A Ga atom (bonded to 5 O; 3.38 Å from the defect) at an O vacancy holding one H (charge -1; as H on metal; the missing O was bonded to 2 Ga and 1 Zn; nearest metals Ga at 1.8 Å, Ga at 1.8 Å, Zn at 2.4 Å, Zn at 3.0 Å and Zn at 3.3 Å) in amorphous Ga-Zn oxide (Ga:Zn = 1:1) was studied in LAK on r2SCAN geometries (remark: such values missed their lab check; a learned potential made the glass; metals trap two of the electrons), where its gallium-71 quadrupolar coupling C_Q equals -20.8 MHz.

Within DFT-r2SCAN, a Ga atom (bonded to 4 O; 2.95 Å from the defect) (the lower in coupling of 2 such) at an O vacancy (charge +2; the missing O was bonded to 1 In and 2 Ga; nearest metals Ga at 1.7 Å, In at 2.3 Å, Ga at 2.9 Å, Ga at 3.0 Å and In at 3.5 Å) in amorphous oxide with a metal composition of In:Ga:Zn = 3:2:1 (remark: such values missed their lab check; a learned potential made the glass; the sign means little, as η is near 1) is found to have a gallium-71 quadrupolar coupling C_Q of -13.1 MHz and an asymmetry parameter η of the electric field gradient tensor of 0.97.

A Ga atom (bonded to 5 O; to 6 O without the defect; 3.31 Å from the defect) at an O vacancy with one H 2.1 Å away (charge -1; as H on metal; the missing O was bonded to 3 Ga; the metals nearest to the vacant site are Ga at 1.5 Å, Ga at 1.6 Å, Ga at 2.1 Å, Ga at 3.2 Å and Zn at 3.3 Å) in a-Ga-Zn-O (cation ratio Ga:Zn = 5:1) was studied in DFT-r2SCAN (remark: such values missed their lab check; a learned potential made the glass; metals trap two of the electrons), where its gallium-71 quadrupolar coupling C_Q equals 26.5 MHz and its asymmetry parameter η of the electric field gradient tensor equals 0.36.

Within HSE06 on r2SCAN geometries, a Ga atom (bonded to 4 O at 1.80 to 1.90 Å) in amorphous In-Ga oxide (In:Ga = 1:5) (defect-free, quenched sample 6) (remark: such values missed their lab check; a learned potential made the glass; the sign means little, as η is near 1) is found to have a gallium-71 quadrupolar coupling C_Q of -20.2 MHz.

A Ga atom (bonded to 4 O at 1.83 to 1.91 Å) in a-In-Ga-O (cation ratio In:Ga = 1:2) (quenched sample no. 7, free of defects) was studied in DFT-r2SCAN (remark: such values missed their lab check; a learned potential made the glass), where its gallium-71 quadrupolar coupling C_Q equals 16.6 MHz and its asymmetry parameter η of the electric field gradient tensor equals 0.68.

A Ga atom (bonded to 4 O and 1 H; to 5 O without the defect; 1.95 Å from the defect) at an O vacancy holding one H (charge +1; as H on metal; the missing O was bonded to 3 Ga; nearest metals Ga at 1.7 Å, Ga at 2.1 Å, Ga at 3.0 Å, Ga at 3.0 Å and Zn at 3.1 Å) in amorphous Ga-Zn oxide (Ga:Zn = 2:1) was studied in HSE06 on r2SCAN geometries (remark: such values missed their lab check; a learned potential made the glass), where its gallium-71 quadrupolar coupling C_Q equals 31.5 MHz.

A Ga atom (bonded to 5 O at 1.86 to 2.05 Å) in amorphous Ga2O3 (defect-free, quenched sample 7) was studied in DFT-r2SCAN (remark: such values missed their lab check; a learned potential made the glass), where its gallium-71 quadrupolar coupling C_Q equals -14.0 MHz and its asymmetry parameter η of the electric field gradient tensor equals 0.77.

A Ga atom (bonded to 4 O; 3.78 Å from the defect) at an O vacancy (charge +2; the missing O was bonded to 1 In and 2 Ga; nearest metals Ga at 2.1 Å, Ga at 2.3 Å, In at 3.2 Å, In at 3.4 Å and Ga at 3.5 Å) in amorphous oxide with a metal composition of In:Ga:Zn = 1:2:1 was studied in HSE06 on r2SCAN geometries (remark: such values missed their lab check; a learned potential made the glass; the structure isn't a minimum in HSE06; includes a lasting rearrangement of the glass), where its gallium-71 quadrupolar coupling C_Q equals 16.1 MHz.

Within LAK on r2SCAN geometries, a Ga atom (bonded to 5 O; 3.65 Å from the defect) at an O vacancy with one H 2.0 Å away (charge -1; as H on metal; the missing O was bonded to 1 In and 2 Ga; the metals nearest to the vacant site are Ga at 1.5 Å, In at 1.6 Å, Ga at 2.3 Å, Ga at 3.3 Å and Zn at 3.6 Å) in amorphous oxide with a metal composition of In:Ga:Zn = 1:4:1 (remark: such values missed their lab check; a learned potential made the glass; metals trap two of the electrons, and in HSE06 such forms are almost never as stable as charge +1) is found to have a gallium-71 quadrupolar coupling C_Q of 23.6 MHz.

A Ga atom (bonded to 4 O; 3.74 Å from the defect) at an O vacancy (charge +2; the missing O was bonded to 3 In; nearest metals In at 1.8 Å, In at 2.1 Å, In at 2.5 Å, In at 3.3 Å and Ga at 3.3 Å) in a-In-Ga-O (cation ratio In:Ga = 2:1) was studied in DFT-r2SCAN (remark: such values missed their lab check; a learned potential made the glass; includes a lasting rearrangement of the glass), where its gallium-71 quadrupolar coupling C_Q equals -7.7 MHz and its asymmetry parameter η of the electric field gradient tensor equals 0.87.

A Ga atom (bonded to 6 O; 3.87 Å from the defect) at interstitial H (charge -1; as H on metal; nearest metals Ga at 1.5 Å, In at 2.3 Å, Ga at 3.2 Å, In at 3.3 Å and Ga at 3.3 Å) in a-In-Ga-O (cation ratio In:Ga = 1:1) was studied in HSE06 on r2SCAN geometries (remark: such values missed their lab check; a learned potential made the glass; usually not the lowest form at this charge), where its gallium-71 quadrupolar coupling C_Q equals 6.3 MHz.